Relaxed structures from a DFT study of SiH2Cl2 adsorbed on hydroxylated tetragonal SrTiO3(001), SrO-ended, with 3.3 OH that bridge two Sr and 3.3 lattice OH per nm²

They can include metastable forms and reference structures, such as a clean host or a free molecule. Learned potentials proposed many of the starting structures, and made any amorphous part.

A slab (Cl2H18O64SiSr24Ti16), relaxed in r2SCAN+rVV10 with the first 52 atoms held:
125
Lattice="11.0046 0 0 0 11.0046 0 0 0 34" pbc="T T F"
H 7.202 3.811 5.001
H 1.052 4.454 5.002
H 1.699 9.312 5
H 6.559 9.95 5.001
O 7.132 3.881 5.954
O 1.125 4.382 5.954
O 1.627 9.383 5.953
O 6.628 9.88 5.954
H 8.071 2.937 6.75
H 2.567 8.441 6.75
H 5.689 10.823 6.749
H 0.185 5.322 6.752
O 5.189 0.32 7.47
O 8.568 2.433 7.471
O 10.689 5.822 7.472
O 3.065 7.939 7.47
Sr 2.659 0.046 7.571
O 10.838 0.168 7.592
O 2.918 2.586 7.591
Sr 0.096 2.71 7.569
Sr 5.461 2.849 7.569
Sr 2.797 5.41 7.571
Sr 8.16 5.549 7.572
O 5.336 5.67 7.591
O 8.421 8.091 7.593
Sr 5.598 8.211 7.57
Sr 10.963 8.352 7.569
Sr 8.299 10.91 7.571
O 6.912 4.096 9.231
O 1.341 4.164 9.23
O 1.41 9.598 9.231
O 6.843 9.667 9.232
Ti 10.989 0.018 9.427
O 6.875 1.38 9.446
Ti 2.769 2.735 9.428
O 9.629 4.127 9.438
Ti 5.487 5.519 9.428
O 1.373 6.882 9.445
Ti 8.273 8.237 9.431
O 4.128 9.629 9.438
Ti 5.491 0.014 9.511
O 1.373 1.379 9.488
Ti 8.268 2.739 9.513
O 4.128 4.127 9.488
Ti 10.993 5.516 9.513
O 6.875 6.882 9.488
Ti 2.765 8.243 9.513
O 9.63 9.63 9.49
O 4.135 1.363 9.721
O 9.615 1.387 9.721
O 4.112 6.889 9.72
O 9.636 6.866 9.723
Sr 2.695 0.029 11.438
Sr 8.304 0.013 11.427
Sr 0.052 2.73 11.433
Sr 5.473 2.803 11.428
O 2.603 2.901 11.407
O 8.068 2.866 11.416
O 0.136 5.404 11.404
O 5.698 5.375 11.425
Sr 2.772 5.457 11.438
Sr 5.493 8.202 11.444
O 2.617 8.408 11.425
O 0.125 10.814 11.432
O 5.679 10.843 11.449
Sr 8.224 5.501 11.457
Sr 0.005 8.285 11.46
O 8.079 8.439 11.516
O 9.584 1.341 13.144
O 4.1 6.863 13.147
O 4.129 1.33 13.174
O 9.677 4.079 13.238
O 9.576 6.894 13.213
O 1.373 1.397 13.298
O 4.16 4.085 13.295
Ti 0.019 0.032 13.442
Ti 5.524 0.013 13.353
Ti 2.776 2.745 13.396
Ti 8.307 2.808 13.361
Ti 5.5 5.503 13.436
Ti 11.002 5.529 13.369
O 1.334 6.903 13.386
Ti 2.77 8.249 13.379
Ti 8.246 8.26 13.351
O 4.15 9.597 13.427
O 6.855 1.395 13.479
O 6.858 6.934 13.485
O 9.627 9.592 13.52
O 6.964 4.133 13.627
O 1.375 4.192 13.568
O 1.425 9.611 13.625
O 6.877 9.678 13.715
Sr 8.42 0.087 15.206
O 2.875 2.623 15.245
O 5.273 5.541 15.233
Sr 2.644 0.084 15.309
O 10.946 0.274 15.251
Sr 0.167 2.783 15.33
Sr 5.417 2.83 15.269
Sr 2.806 5.388 15.329
O 10.661 5.648 15.275
Sr 5.521 8.143 15.328
O 5.17 0.265 15.446
O 8.673 2.578 15.358
O 3 7.899 15.368
Sr 10.989 8.321 15.417
Sr 8.053 5.546 15.637
O 8.281 8.114 15.668
H 8.084 2.91 16.128
H 0.193 5.274 16.076
H 2.568 8.459 16.12
H 5.763 10.82 16.069
O 7.026 3.575 16.918
O 1.12 4.481 16.918
O 1.769 9.433 16.878
O 6.959 9.847 16.963
H 9.454 9.687 17.056
Si 8.314 8.671 17.258
H 0.918 4.725 17.824
Cl 6.472 6.92 17.788
H 1.657 9.278 17.817
H 6.642 10.074 17.843
H 7.042 3.763 17.859
Cl 9.922 7.013 17.874
H 8.168 8.822 18.724

A slab (Cl2H18O64SiSr24Ti16), relaxed in r2SCAN+rVV10 with the first 52 atoms held:
125
Lattice="11.0046 0 0 0 11.0046 0 0 0 34" pbc="T T F"
H 7.202 3.811 5.001
H 1.052 4.454 5.002
H 1.699 9.312 5
H 6.559 9.95 5.001
O 7.132 3.881 5.954
O 1.125 4.382 5.954
O 1.627 9.383 5.953
O 6.628 9.88 5.954
H 8.071 2.937 6.75
H 2.567 8.441 6.75
H 5.689 10.823 6.749
H 0.185 5.322 6.752
O 5.189 0.32 7.47
O 8.568 2.433 7.471
O 10.689 5.822 7.472
O 3.065 7.939 7.47
Sr 2.659 0.046 7.571
O 10.838 0.168 7.592
O 2.918 2.586 7.591
Sr 0.096 2.71 7.569
Sr 5.461 2.849 7.569
Sr 2.797 5.41 7.571
Sr 8.16 5.549 7.572
O 5.336 5.67 7.591
O 8.421 8.091 7.593
Sr 5.598 8.211 7.57
Sr 10.963 8.352 7.569
Sr 8.299 10.91 7.571
O 6.912 4.096 9.231
O 1.341 4.164 9.23
O 1.41 9.598 9.231
O 6.843 9.667 9.232
Ti 10.989 0.018 9.427
O 6.875 1.38 9.446
Ti 2.769 2.735 9.428
O 9.629 4.127 9.438
Ti 5.487 5.519 9.428
O 1.373 6.882 9.445
Ti 8.273 8.237 9.431
O 4.128 9.629 9.438
Ti 5.491 0.014 9.511
O 1.373 1.379 9.488
Ti 8.268 2.739 9.513
O 4.128 4.127 9.488
Ti 10.993 5.516 9.513
O 6.875 6.882 9.488
Ti 2.765 8.243 9.513
O 9.63 9.63 9.49
O 4.135 1.363 9.721
O 9.615 1.387 9.721
O 4.112 6.889 9.72
O 9.636 6.866 9.723
Sr 2.702 0.034 11.428
Sr 0.059 2.712 11.424
Sr 5.454 2.771 11.446
O 2.627 2.923 11.412
O 8.132 2.954 11.45
O 0.091 5.326 11.43
Sr 2.766 5.456 11.442
Sr 8.234 5.561 11.442
Sr 10.971 8.302 11.439
O 2.631 8.399 11.414
O 8.087 8.377 11.437
O 0.141 10.842 11.406
O 5.65 10.86 11.423
Sr 8.285 10.946 11.443
O 5.659 5.354 11.496
Sr 5.545 8.241 11.452
O 4.119 1.356 13.161
O 9.612 1.409 13.17
O 4.105 6.837 13.206
O 9.617 6.823 13.19
O 1.357 1.362 13.271
O 1.358 6.896 13.318
Ti 2.778 8.272 13.349
O 9.646 9.626 13.311
Ti 5.498 0.024 13.363
Ti 10.988 0.021 13.396
O 6.856 1.406 13.352
Ti 2.758 2.732 13.431
Ti 8.236 2.757 13.367
Ti 0.033 5.524 13.351
Ti 5.516 5.51 13.387
O 4.154 9.607 13.367
O 4.158 4.105 13.458
O 1.362 4.16 13.527
O 6.842 6.907 13.463
Ti 8.287 8.254 13.461
O 9.645 4.116 13.616
O 6.919 4.151 13.638
O 1.426 9.608 13.589
O 6.869 9.693 13.641
O 10.861 0.144 15.247
O 2.681 2.546 15.244
Sr 0.049 2.652 15.221
Sr 2.632 0.058 15.314
Sr 2.779 5.481 15.285
Sr 8.299 5.597 15.329
O 3.004 8 15.325
O 8.54 8.167 15.265
Sr 0.033 8.393 15.33
Sr 8.322 10.873 15.348
O 5.162 0.296 15.366
O 8.215 2.358 15.419
Sr 5.444 2.832 15.387
O 5.348 5.605 15.438
O 0.147 5.866 15.429
Sr 5.584 8.269 15.37
H 8.563 2.967 16.103
H 10.756 5.249 16.105
H 2.557 8.491 16.11
H 5.683 10.85 16.122
O 9.812 4.098 16.798
H 6.816 6.795 16.931
O 1.696 9.395 16.927
O 6.634 9.981 16.887
O 6.722 4.354 17.017
Si 5.684 5.768 17.158
H 4.596 6.818 17.337
Cl 3.839 4.157 17.637
H 9.789 4.17 17.755
H 6.568 9.863 17.837
H 7.034 4.133 17.904
H 1.819 9.277 17.87
Cl 6.13 5.819 19.338

A slab (Cl2H18O64SiSr24Ti16), relaxed in r2SCAN+rVV10 with the first 52 atoms held:
125
Lattice="11.0046 0 0 0 11.0046 0 0 0 34" pbc="T T F"
H 7.202 3.811 5.001
H 1.052 4.454 5.002
H 1.699 9.312 5
H 6.559 9.95 5.001
O 7.132 3.881 5.954
O 1.125 4.382 5.954
O 1.627 9.383 5.953
O 6.628 9.88 5.954
H 8.071 2.937 6.75
H 2.567 8.441 6.75
H 5.689 10.823 6.749
H 0.185 5.322 6.752
O 5.189 0.32 7.47
O 8.568 2.433 7.471
O 10.689 5.822 7.472
O 3.065 7.939 7.47
Sr 2.659 0.046 7.571
O 10.838 0.168 7.592
O 2.918 2.586 7.591
Sr 0.096 2.71 7.569
Sr 5.461 2.849 7.569
Sr 2.797 5.41 7.571
Sr 8.16 5.549 7.572
O 5.336 5.67 7.591
O 8.421 8.091 7.593
Sr 5.598 8.211 7.57
Sr 10.963 8.352 7.569
Sr 8.299 10.91 7.571
O 6.912 4.096 9.231
O 1.341 4.164 9.23
O 1.41 9.598 9.231
O 6.843 9.667 9.232
Ti 10.989 0.018 9.427
O 6.875 1.38 9.446
Ti 2.769 2.735 9.428
O 9.629 4.127 9.438
Ti 5.487 5.519 9.428
O 1.373 6.882 9.445
Ti 8.273 8.237 9.431
O 4.128 9.629 9.438
Ti 5.491 0.014 9.511
O 1.373 1.379 9.488
Ti 8.268 2.739 9.513
O 4.128 4.127 9.488
Ti 10.993 5.516 9.513
O 6.875 6.882 9.488
Ti 2.765 8.243 9.513
O 9.63 9.63 9.49
O 4.135 1.363 9.721
O 9.615 1.387 9.721
O 4.112 6.889 9.72
O 9.636 6.866 9.723
Sr 2.699 0.032 11.429
Sr 8.304 0.01 11.445
Sr 0.046 2.73 11.438
Sr 5.476 2.808 11.437
O 2.602 2.9 11.407
O 8.105 2.89 11.425
O 0.095 5.363 11.404
O 5.695 5.379 11.432
Sr 2.773 5.451 11.432
Sr 5.49 8.203 11.425
O 2.641 8.445 11.415
O 0.128 10.811 11.426
O 5.661 10.825 11.449
Sr 8.223 5.499 11.461
Sr 0.003 8.284 11.456
O 8.069 8.428 11.516
O 9.644 1.403 13.148
O 4.161 6.922 13.143
O 4.172 1.372 13.174
O 1.423 6.832 13.232
O 9.613 6.931 13.214
O 1.418 1.344 13.297
O 4.107 4.129 13.297
Ti 11.003 0.003 13.436
O 6.91 1.352 13.422
Ti 2.758 2.729 13.396
Ti 8.259 2.734 13.379
O 9.606 4.168 13.393
Ti 5.47 5.484 13.443
Ti 10.979 5.508 13.369
Ti 2.696 8.202 13.361
Ti 8.247 8.262 13.351
Ti 5.489 10.985 13.352
O 6.916 6.88 13.52
O 9.574 9.649 13.485
O 4.107 9.651 13.484
O 1.313 4.128 13.569
O 6.897 4.077 13.625
O 1.37 9.544 13.627
O 6.83 9.63 13.715
O 10.966 0.23 15.233
O 2.882 2.629 15.245
Sr 5.415 8.087 15.205
Sr 2.674 0.088 15.269
Sr 0.113 2.697 15.327
Sr 5.421 2.859 15.308
Sr 2.718 5.333 15.332
O 5.228 5.561 15.251
O 10.864 5.851 15.275
Sr 8.363 10.986 15.326
O 5.241 0.334 15.446
O 8.605 2.501 15.369
Sr 8.187 5.519 15.417
O 2.923 7.832 15.357
Sr 10.962 8.455 15.636
O 8.394 8.226 15.668
H 8.046 2.935 16.121
H 0.229 5.311 16.075
H 2.592 8.422 16.127
H 5.689 10.745 16.07
O 7.075 3.735 16.879
O 1.019 4.378 16.918
O 1.931 9.482 16.918
O 6.659 9.548 16.962
H 6.819 7.055 17.055
Si 7.836 8.194 17.258
H 7.232 3.847 17.819
H 0.774 4.58 17.824
H 6.43 9.864 17.843
Cl 9.584 10.033 17.787
Cl 9.49 6.582 17.874
H 1.746 9.465 17.859
H 7.683 8.339 18.723
